Computed values

4H-SiC (P63mc), Ge on C's site, 4H polytype, hexagonal (h) C site, neutral, 1e20 defects/cm³ by PBEsol (partly with r²SCAN force constants) + T-matrix and Boltzmann transport (remark: the same calculation in r2SCAN missed its lab check) -> mean phonon-defect scattering rate from the mass change alone (2 THz) 0.45 ns⁻¹, mean phonon-defect scattering rate from the mass change alone (3 THz) 2.9 ns⁻¹, mean phonon-defect scattering rate from the mass change alone (4 THz) 14 ns⁻¹, mean phonon-defect scattering rate from the mass change alone (6 THz) 220 ns⁻¹, mean phonon-defect scattering rate from the mass change alone (8 THz) 88 ns⁻¹, mean phonon-defect scattering rate from the mass change alone (12 THz) 65 ns⁻¹
α-Al₂O₃, substitutional K on the Al site (KAl), charge -2, K relaxed off the site, no free-carrier scattering, 1e20 defects/cm³ by HSE06 (partly with r²SCAN force constants) + T-matrix and Boltzmann transport (remark: the same calculation in r2SCAN missed its lab check on dopants that give free carriers) -> mean phonon-defect scattering rate from the mass change alone (2 THz) 0.016 ns⁻¹, mean phonon-defect scattering rate from the mass change alone (3 THz) 0.089 ns⁻¹, mean phonon-defect scattering rate from the mass change alone (4 THz) 0.34 ns⁻¹, mean phonon-defect scattering rate from the mass change alone (6 THz) 3.8 ns⁻¹, mean phonon-defect scattering rate from the mass change alone (8 THz) 19 ns⁻¹, mean phonon-defect scattering rate from the mass change alone (12 THz) 15 ns⁻¹
bixbyite In₂O₃ (Ia3̄), substitutional Ge on the In site (GeIn), S6-symmetric In site, charge +1, no free-carrier scattering, 1e20 defects/cm³ by PBEsol (partly with r²SCAN force constants) + T-matrix and Boltzmann transport (remark: the same calculation in r2SCAN missed its lab check on dopants that give free carriers) -> mean phonon-defect scattering rate from the mass change alone (0.5 THz) 0.0023 ns⁻¹, mean phonon-defect scattering rate from the mass change alone (1 THz) 0.036 ns⁻¹, mean phonon-defect scattering rate from the mass change alone (1.5 THz) 0.19 ns⁻¹, mean phonon-defect scattering rate from the mass change alone (2 THz) 0.67 ns⁻¹, mean phonon-defect scattering rate from the mass change alone (3 THz) 7.5 ns⁻¹, mean phonon-defect scattering rate from the mass change alone (4 THz) 14 ns⁻¹
beta-Si3N4 (P63/m), O on N's site, 2c (on the threefold axis) N site, charge +1, no free-carrier scattering, 1e20 defects/cm³ by r²SCAN + T-matrix and Boltzmann transport (remark: this method missed its lab check on dopants that give free carriers; this method makes the pure crystal's conductivity far too high) -> mean phonon-defect scattering rate from the mass change alone (2 THz) 0.00064 ns⁻¹, mean phonon-defect scattering rate from the mass change alone (3 THz) 0.0044 ns⁻¹, mean phonon-defect scattering rate from the mass change alone (4 THz) 0.0091 ns⁻¹, mean phonon-defect scattering rate from the mass change alone (6 THz) 0.072 ns⁻¹, mean phonon-defect scattering rate from the mass change alone (8 THz) 0.42 ns⁻¹, mean phonon-defect scattering rate from the mass change alone (12 THz) 4.3 ns⁻¹
GaP, substitutional Mg on the Ga site (MgGa), charge -1, no free-carrier scattering, 1e20 defects/cm³ by r²SCAN + T-matrix and Boltzmann transport (remark: this method missed its lab check on dopants that give free carriers) -> mean phonon-defect scattering rate from the mass change alone (0.5 THz) 0.0038 ns⁻¹, mean phonon-defect scattering rate from the mass change alone (1 THz) 0.064 ns⁻¹, mean phonon-defect scattering rate from the mass change alone (1.5 THz) 0.35 ns⁻¹, mean phonon-defect scattering rate from the mass change alone (2 THz) 1.3 ns⁻¹, mean phonon-defect scattering rate from the mass change alone (3 THz) 12 ns⁻¹
wurtzite ZnO (P63mc), Mg on Zn's site, neutral, 1e20 defects/cm³ by r²SCAN + T-matrix and Boltzmann transport (remark: this method missed its lab check) -> mean phonon-defect scattering rate from the mass change alone (1.5 THz) 0.32 ns⁻¹, mean phonon-defect scattering rate from the mass change alone (2 THz) 0.98 ns⁻¹, mean phonon-defect scattering rate from the mass change alone (3 THz) 8.9 ns⁻¹, mean phonon-defect scattering rate from the mass change alone (4 THz) 24 ns⁻¹